Calculations on the chlorine-yttrium pair (ClO–YAl) in alpha-Al₂O₃ (charge +2, spin 1/2, about C1 symmetry, nucleus: O with 3 Al at 1.86 to 1.94 Å and 1 Y at 2.09 Å, 2.2 Å from the atom with the most spin) with PBEsol on HSE06 geometries yield an isotropic ¹⁷O hyperfine coupling a of -38.8 MHz, an axial ¹⁷O hyperfine coupling b (A∥ = a + 2b) of -30.7 MHz, a quadrupole coupling eQVzz/h of ¹⁷O of -2.37 MHz and a net spin on the atom (in its Voronoi cell) of 0.187 electrons. Calculations on the carbon-lanthanum pair (CO–LaHf) in polar orthorhombic HfO₂ [Pca2₁] (charge 0, spin 1/2, on the O site with 4 Hf at a mean 2.18 Å, about C1 symmetry, nucleus: O with 3 Hf at 2.01 to 2.22 Å, 2.81 Å from the atom with the most spin) with r²SCAN on HSE06 geometries (remark: the electron may be partly the host's own; in a test radical the isotropic part was over 25% off the all-electron value) yield an isotropic ¹⁷O hyperfine coupling a of -9.79 MHz and an axial ¹⁷O hyperfine coupling b (A∥ = a + 2b) of -4.20 MHz. Calculations on C on Si's site next to Zr on Si's site in alpha-quartz SiO2 [P3221] (charge +1, spin 1/2, about C1 symmetry, nucleus: O with 1 C at 1.30 Å and 1 Si at 1.69 Å, 2.74 Å from the atom with the most spin) with DD-PBE0 on HSE06 geometries yield an isotropic ¹⁷O hyperfine coupling a of -9.00 MHz, an axial ¹⁷O hyperfine coupling b (A∥ = a + 2b) of -2.05 MHz, a quadrupole coupling eQVzz/h of ¹⁷O of -9.11 MHz and a net spin on the atom (in its Voronoi cell) of 0.011 electrons. With PBEsol on HSE06 geometries, we obtain for C on O's site next to C on O's site in monoclinic ZrO2 [P21/c] (charge +1, spin 1/2, on the O site with 3 Zr at a mean 2.09 Å and the O site with 3 Zr at a mean 2.09 Å, about C1 symmetry, nucleus: O with 4 Zr at 2.12 to 2.31 Å, 3.69 Å from the atom with the most spin) an isotropic ¹⁷O hyperfine coupling a of -4.99 MHz, an axial ¹⁷O hyperfine coupling b (A∥ = a + 2b) of -2.12 MHz, a quadrupole coupling eQVzz/h of ¹⁷O of 0.63 MHz and a net spin on the atom (in its Voronoi cell) of 0.018 electrons. Calculations on the yttrium-yttrium pair (YHf–YHf) in hafnon (HfSiO₄) (charge 0, spin 1, about C2h symmetry, nucleus: O with 1 Si at 1.68 Å and 2 Y at 2.35 to 2.45 Å, with the most spin, mean of 2 alike) with r²SCAN on HSE06 geometries (remark: in a test radical the isotropic part was over 25% off the all-electron value) yield an isotropic ¹⁷O hyperfine coupling a of -34.1 MHz and an axial ¹⁷O hyperfine coupling b (A∥ = a + 2b) of -45.2 MHz. Calculations on a substitutional potassium impurity at the gallium site (KGa) in β-Ga₂O₃ (charge +1, spin 3/2, on the Ga site with 4 O at a mean 1.84 Å, about C1 symmetry, nucleus: O with 2 Ga at 1.98 to 1.99 Å and 1 K at 2.22 Å, with the most spin) with r²SCAN on HSE06 geometries (remark: a lower, rearranged state exists; in a test radical the isotropic part was over 25% off the all-electron value) yield an isotropic ¹⁷O hyperfine coupling a of -33.6 MHz and an axial ¹⁷O hyperfine coupling b (A∥ = a + 2b) of -41.9 MHz. With DD-PBE0 on HSE06 geometries, we obtain for the fluorine-fluorine pair (FO–FO) in B1 MgO (charge +1, spin 1/2, about D2h symmetry, nucleus: O with 6 Mg at 2.02 to 2.14 Å, 2.02 Å from the atom with the most spin, mean of 4 alike) (remark: this charge is never the stable one) an isotropic ¹⁷O hyperfine coupling a of -20.3 MHz, an axial ¹⁷O hyperfine coupling b (A∥ = a + 2b) of -0.67 MHz and a net spin on the atom (in its Voronoi cell) of 0.006 electrons. With DFT-HSE06, we obtain for a substitutional hafnium impurity at the germanium site (HfGe) in alpha-quartz GeO₂ (charge +1, spin 1/2, about C1 symmetry, nucleus: O with 1 Ge at 1.85 Å and 1 Hf at 2.11 Å, with the most spin) an isotropic ¹⁷O hyperfine coupling a of -47.9 MHz, an axial ¹⁷O hyperfine coupling b (A∥ = a + 2b) of -128 MHz, a quadrupole coupling eQVzz/h of ¹⁷O of -13.7 MHz, a field-gradient asymmetry η of 0.59, a net spin on the atom (in its Voronoi cell) of 0.866 electrons and a net s spin on the atom (in its PAW sphere) of 0.012 electrons. Calculations on the fluorine-magnesium pair (FO–MgTi) in antiferrodistortive SrTiO₃ (charge 0, spin 1/2, on the O site with 4 Sr and 2 Ti at a mean 2.49 Å, about C1 symmetry, nucleus: O with 2 Ti at 1.93 to 2.00 Å and 2 Sr at 2.65 to 2.74 Å, 2.68 Å from the atom with the most spin) with PBEsol on HSE06 geometries (remark: this charge is never the stable one; some of the distortion may be the host's own) yield an isotropic ¹⁷O hyperfine coupling a of -4.73 MHz, an axial ¹⁷O hyperfine coupling b (A∥ = a + 2b) of -11.8 MHz, a quadrupole coupling eQVzz/h of ¹⁷O of -1.19 MHz and a net spin on the atom (in its Voronoi cell) of 0.075 electrons. Calculations on Rh on Zn's site in wurtzite ZnO [P63mc] (charge 0, spin 3/2, about C3v symmetry, nucleus: O with 4 Zn at 1.96 to 1.98 Å, 5.01 Å from the atom with the most spin, mean of 6 alike) with PBEsol on HSE06 geometries yield an isotropic ¹⁷O hyperfine coupling a of -1.90 MHz, an axial ¹⁷O hyperfine coupling b (A∥ = a + 2b) of -0.28 MHz and a net spin on the atom (in its Voronoi cell) of 0.005 electrons. Calculations on the gallium-vacancy pair (GaHf–VO) in HfZrO₄ [Pc] (polar orthorhombic phase, Hf and Zr in alternate (001) planes, charge -2, spin 1/2, on the O site with 2 Hf and 1 Zr at a mean 2.11 Å, about C1 symmetry, nucleus: O with 1 Hf at 2.02 Å, 1 Ga at 2.04 Å and 1 Zr at 2.15 Å, 4.19 Å from the atom with the most spin) with DD-PBE0 on HSE06 geometries yield an isotropic ¹⁷O hyperfine coupling a of -16.8 MHz, an axial ¹⁷O hyperfine coupling b (A∥ = a + 2b) of -1.89 MHz, a quadrupole coupling eQVzz/h of ¹⁷O of -2.31 MHz and a net spin on the atom (in its Voronoi cell) of 0.017 electrons. With DD-PBE0 on HSE06 geometries, we obtain for the boron-oxygen pair (BC–OC) in diamond (C) (charge -2, spin 1/2, about C1 symmetry, nucleus: O with 1 C at 1.34 Å and 1 B at 1.44 Å, part of the defect, 1.99 Å from the atom with the most spin) an isotropic ¹⁷O hyperfine coupling a of -82.9 MHz, an axial ¹⁷O hyperfine coupling b (A∥ = a + 2b) of -19.4 MHz, a quadrupole coupling eQVzz/h of ¹⁷O of -10.4 MHz and a net spin on the atom (in its Voronoi cell) of 0.121 electrons. With PBEsol on HSE06 geometries, we obtain for a substitutional cobalt impurity at the tin site (CoSn) in rutile SnO₂ (charge +1, spin 1, about C2v symmetry, nucleus: O with 1 Co at 1.81 Å and 2 Sn at 2.13 Å, 1.81 Å from the atom with the most spin) (remark: the ground state is unsure; another electronic state than HSE06's; not a gapped ground state in this method) an isotropic ¹⁷O hyperfine coupling a of -3.55 MHz, an axial ¹⁷O hyperfine coupling b (A∥ = a + 2b) of -10.5 MHz, a quadrupole coupling eQVzz/h of ¹⁷O of -5.49 MHz and a net spin on the atom (in its Voronoi cell) of 0.142 electrons. Calculations on the aluminum-hydrogen pair (Al_Ti–Hᵢ) in rutile (TiO₂) (charge +1, spin 1/2, about C1 symmetry, nucleus: O with 3 Ti at 1.95 to 2.00 Å, 2.77 Å from the atom with the most spin) with r²SCAN on HSE06 geometries (remark: in a test radical the isotropic part was over 25% off the all-electron value) yield an isotropic ¹⁷O hyperfine coupling a of -6.60 MHz and an axial ¹⁷O hyperfine coupling b (A∥ = a + 2b) of -5.14 MHz. With DFT-HSE06, we obtain for the fluorine-fluorine pair (FO–FO) in bixbyite Y₂O₃ (charge -1, spin 1/2, about C1 symmetry, nucleus: O with 4 Y at 2.22 to 2.29 Å, 4.06 Å from the atom with the most spin) an isotropic ¹⁷O hyperfine coupling a of -12.8 MHz, an axial ¹⁷O hyperfine coupling b (A∥ = a + 2b) of -3.17 MHz, a quadrupole coupling eQVzz/h of ¹⁷O of -0.84 MHz, a field-gradient asymmetry η of 0.77, a net spin on the atom (in its Voronoi cell) of 0.060 electrons and a net s spin on the atom (in its PAW sphere) of 0.001 electrons. With PBEsol on HSE06 geometries, we obtain for a vacancy of O next to interstitial H in ZrSiO4 [I41/amd] (charge 0, spin 1/2, about Cs symmetry, nucleus: O with 1 Si at 1.63 Å and 2 Zr at 2.18 to 2.20 Å, 2.18 Å from the atom with the most spin) (remark: this charge is never the stable one) an isotropic ¹⁷O hyperfine coupling a of 7.88 MHz, an axial ¹⁷O hyperfine coupling b (A∥ = a + 2b) of -1.12 MHz and a net spin on the atom (in its Voronoi cell) of 0.042 electrons.